Calculated properties

galena (PbS), N_{S}
functional: hybrid DFT (HSE06)
E(0/-) - E_VBM: 0.00 eV
E_CBM - E(0/-): 0.81 eV

Cu3AsO4 in I-42m, holes
functional: HSE06+SOC
Seebeck coefficient (1e+18 cm⁻³ doping, 900 K): -202 μV/K
Seebeck coefficient (1e+19 cm⁻³ doping, 900 K): -201 μV/K
Seebeck coefficient (1e+20 cm⁻³ doping, 900 K): 28 μV/K
Seebeck coefficient (1e+21 cm⁻³ doping, 900 K): 268 μV/K

Ca₃Ga₂Si₃O₁₂ in No. 230, at 300 K
functional: DFT (r2SCAN)
frequency at which the normalised accumulated lattice thermal conductivity for 100 nm crystallites reaches 50%: 105 cm-1
frequency at which the normalised accumulated lattice thermal conductivity for 100 nm crystallites reaches 90%: 256 cm-1

Sc₂WMn₃ in No. 12
functional: r2SCAN+SOC
orbital magnetic moment of scandium with spins along [301]: -0.011 Bohr magnetons
orbital magnetic moment of tungsten with spins along [301]: 0.024 Bohr magnetons
m_orb(Sc) for M ∥ b: 0.004 Bohr magnetons
m_orb(W) for M ∥ b: 0.028 Bohr magnetons

2H-MoS2 in P63/mmc, Sb on Mo's site
functional: r2SCAN+rVV10 with HSE06 band edges
remark: further charges may be stable
E(0/-) - E_VBM: 0.33 eV
E_CBM - E(0/-): 1.14 eV

BaZrₓTi₁₋ₓO₃ (x = 0.5)/LaScₓLu₁₋ₓO₃ (x = 0.75) heterostructure (substrate: BaSnO₃(001))
functional: a dielectric-dependent hybrid+SOC
remark: the hole barrier from the first layer into the second missed its lab check
hole barrier from the first layer into the second layer: -0.022 eV

BaAu₂ZnSn in No. 119
functional: DFT (r2SCAN)
EFG V_zz (Au): 20.0 ×10²¹ V/m²
EFG asymmetry (Au): 0.14

CaIr4Sn6 in I-42m
functional: DFT (r2SCAN)
Ir quadrupolar coupling magnitude: 126 MHz
highest pure quadrupole resonance frequency of iridium: 69.7 MHz

HfMnAl₂ in No. 63
functional: r2SCAN+SOC
m_orb(Hf) for M ∥ b: -0.020 Bohr magnetons
m_orb(Mn) for M ∥ b: 0.029 Bohr magnetons
m_orb(Al) for M ∥ b: -0.003 Bohr magnetons
orbital moment per Hf atom (M ∥ a): -0.041 Bohr magnetons
orbital moment per Mn atom (M ∥ a): 0.040 Bohr magnetons
orbital moment per Al atom (M ∥ a): -0.001 Bohr magnetons

MgFePd14 in P4/mmm
functional: r2SCAN+SOC
orbital magnetic moment of iron with spins along c: 0.056 Bohr magnetons
orbital moment per Fe atom (M ∥ a): 0.062 Bohr magnetons

PbCo(PO4)2 in C2/m
functional: hybrid DFT (HSE06)
calculated band gap E_g: 1.90 eV

Cs2Cu3PuCl12 in C2/m
functional: r2SCAN+U+rVV10
centroid of the occupied Pu 5f PDOS (E_VBM = 0): -1.09 eV
Cl 3p PDOS per atom integrated over occupied states: 5.5
centroid of the occupied Cl 3p PDOS (E_VBM = 0): -1.96 eV

Y₈SeS₃ in No. 166
functional: r2SCAN+rVV10
EFG asymmetry (Se): 0.00

Ca₄SnP in No. 123
functional: DFT (r2SCAN)
Drude plasma frequency: 1.25 eV
root-mean-square Fermi velocity: 3.08 ×10⁵ m/s
product of resistivity and mean free path: 102 ×10⁻¹⁶ Ω m²
minimum plasma frequency: 1.24 eV
maximum plasma energy ħω_p: 1.27 eV
resistivity × MFP along the best axis: 96.7 ×10⁻¹⁶ Ω m²

amorphous ZrO2, Fe on Zr's site
functional: hybrid DFT (HSE06)
remark: this method failed its lab check; a learned potential made the glass
standard deviation of the (0/-1) charge transition level above the VBM across sites: 0.28 eV
standard deviation of the (-1/-2) charge transition level above the VBM across sites: 0.27 eV

RbGaBiH in No. 156
functional: r2SCAN+rVV10
DOS at E_F with SOC: 0.005 per eV per atom